We ran SevenNet-0 (machine-learned potential) on tetragonal Heusler SnRh2Fe and found that its heat of formation is -0.32 eV atom⁻¹. We ran r2SCAN meta-GGA on a neutral Zn vacancy defect (Vac_Zn) in spinel Co2ZnO4 (28 atoms per supercell) and found that its average outward breathing displacement of the defect's nearest neighbours is 0.074 Å and its largest host-atom relaxation distance is 0.074 Å. We ran EAM (force field) on the (10-10) face of Al2Ti in P6_3/mmc (film thickness 4.4 Å) and found that its specific surface energy is 1.09 J/m2. When SrGa2B2O7 in R32 is calculated with DD-r2SCANH, the computed largest gap near E_F is 8.088 eV and the computed occupied-unoccupied gap is 8.088 eV. We ran r2SCAN+D3(BJ)-ATM on a neutral Al antisite on the Ir site (Al_Ir) in AlRhIrMg in F-43m (relative to the pure elements, supercell of 32 atoms) (remark: doubtful: it includes the strain energy of another functional's geometry) and found that its energy of formation is 0.85 eV. We ran vdW-DF3-opt1 on InRu3Sc4 in P4/mmm and found that its density of states within about 0.4 eV of the Fermi energy is 0.532 states/eV per atom. We ran rev-vdW-DF2 on a 2D form of Sn2SSe3 in P-1 (1L nanosheet) and found that its ionization potential (IP) is 6.27 eV. When a 2D form of SnHfS4 in Pmc2_1 (3-layer stack) is calculated with HSE06+D3, the ionization potential (IP) is 7.25 eV. When Mg substituting for Ag (next to 6 Al and 3 Y) in YAgAl in P31m (1 in 9) is calculated with r2SCAN+rVV10, the substitution energy is 0.83 eV. We ran DFT (PBEsol) on a Si atom occupying an Al lattice site (Si_Al) (site 1 of 4) in Al4Cu5Ni in P3m1 (6.25% Si doping) and found that its lattice parameter a is 2.652 Å, its c-axis length is 21.12 Å, its avg. dopant–NN distance (12 neighbors) is 2.690 Å and its ΔV/V (per-atom volumes) is -0.528 %. We ran PBEsol+DMFT on a Re atom occupying a Mn lattice site (Re_Mn) in Mn4HfSc in F-43m (on 1 of 16 sublattice sites) and found that its largest paramagnetic-state d-shell local moment at long times is 0.836 μ_B and its largest instantaneous d-shell magnetic moment is 2.188 μ_B. When Zr6MnSnPb in P-6 is calculated with WC (remark: doubtful: it includes the strain energy of another functional's geometry), the ΔE_mix vs. P-62m Zr6MnSn2 and P-62m Zr6MnPb2 is -0.262 meV per atom. When MoTa5Si8 in Amm2 is calculated with r2SCAN meta-GGA, the density of states within about 0.4 eV of the Fermi energy is 0.403 states/eV per atom and the ΔE_mix vs. I4/mmm Mo3Si4 and I4/mmm Ta3Si4 is 3.079 meV per atom. When a neutral Sc antisite on the Co site (Sc_Co) in GaNiCoSc in F-43m (relative to the pure elements, supercell of 32 atoms) is calculated with HSE06 hybrid DFT (remark: doubtful: it includes the strain energy of another functional's geometry), the energy of formation is 1.31 eV. When a neutral Se antisite on the Sb site (Se_Sb) in beta-KP2SbSe6 (40 atoms per supercell) is calculated with HSE06 hybrid DFT, the computed largest gap near E_F is 1.269 eV, the computed occupied-unoccupied gap is 1.085 eV, the cell spin magnetic moment is 1 μ_B and the largest local magnetic moment (spin contribution) is 0.268 μ_B. When AlNiPdRh in F-43m is calculated with DFT (PBEsol), the elastic constant C12 is 195.3 GPa, the elastic constant C44 is 124.2 GPa, the largest local magnetic moment (spin contribution) is 0.548 μ_B and the Poisson's ratio from the Hill-averaged bulk and shear moduli is 0.369. We ran r2SCAN+SOC on the (100) face of Al2AuZr in Cmcm (film thickness 10.2 Å) and found that its E_vac − E_F is 4.42 eV. We ran HSE06 hybrid DFT on the (001) face of In2Ag4Au3 in C2/m (film thickness 8.2 Å) (remark: doubtful: it includes the strain energy of another functional's geometry) and found that its specific surface energy is 0.97 J/m2. We ran HSE06 hybrid DFT on the (010) face of BiScSr2O6 in P2_1/c (film thickness 11.6 Å) and found that its mean distance to the closest neighbouring atom is 2.115 Å, its extent of the slab's atomic coordinates along the surface normal is 10.85 Å and its minimum nearest-neighbour distance is 1.877 Å. When the (100) face of Si7C in I-42m (film thickness 12.9 Å) is calculated with HISS, the conduction band minimum below the vacuum level is 4.52 eV. When the (110) face of GaPdCaSr in Amm2 (film thickness 10.7 Å) is calculated with HSE06 hybrid DFT, the E_vac − E_F is 3.02 eV. We ran AM05 on PtAuAl2 in P21/c (remark: doubtful: it includes the strain energy of another functional's geometry) and found that its heat of formation is -0.64 eV atom⁻¹. We ran mBEEF on AlZnY4 in P4/mmm and found that its density of states within about 0.2 eV of the Fermi energy is 0.996 states/eV per atom. We ran r2SCAN meta-GGA on the (100) face of Zn2Rh2Ba in I4/mmm (film thickness 9.0 Å) and found that its mean distance to the closest neighbouring atom is 2.587 Å, its extent of the slab's atomic coordinates along the surface normal is 7.423 Å and its minimum nearest-neighbour distance is 2.462 Å. We ran DFT (PBEsol) on a neutral Hf antisite on the Ta site (Hf_Ta) in TaHfB4 in P6/mmm (relative to the pure elements, supercell of 54 atoms) and found that its energy of formation is -1.12 eV. Measurements on bulk MoFeSr2O6 (tetragonal double perovskite, I4/m) find a band gap of 0 eV (metallic, no gap). When the (100) face of MoFeSr2O6 in I4/m (film thickness 5.5 Å) is calculated with HSE06 hybrid DFT, the computed band-gap energy is 1.44 eV. When Cd substituting for Cu (site 2 of 2) in Rb2Cu2TiTe4 in C222 (1 in 8) is calculated with r2SCAN meta-GGA, the lattice parameter a is 6.154 Å, the unit cell dimension b is 14.85 Å, the c-axis length is 6.234 Å, the avg. dopant–NN distance (4 neighbors) is 2.827 Å and the ΔV/V (per-atom volumes) is 2.151 %. We ran DFT (PBEsol) on BiAs3Se3O4 in Amm2 and found that its heat of formation is -0.57 eV atom⁻¹. We ran r2SCAN meta-GGA on a neutral Cs vacancy (site 1 of 3) in Cs3KS2 in P-4m2 (24-atom cell) and found that its average outward breathing displacement of the defect's nearest neighbours is 0.139 Å and its largest host-atom relaxation distance is 0.282 Å. We ran BLYP on AlGa3N2Sb2 in P1 and found that its density of states within about 0.4 eV of the Fermi energy is 0.182 states/eV per atom. We ran rVV10 on an I atom occupying a Te lattice site (I_Te) (next to 1 Sn, 1 Ti and 1 Zr) in SnTiZr2Te8 in P2/m (on 1 of 16 sublattice sites) and found that its density of states within about 0.4 eV of the Fermi energy is 0.453 states/eV per atom. When the (001) face of AlVF5 in Immm (film thickness 11.3 Å) is calculated with r2SCAN+D3(BJ)-ATM (remark: doubtful: it includes the strain energy of another functional's geometry), the specific surface energy is 1.14 J/m2.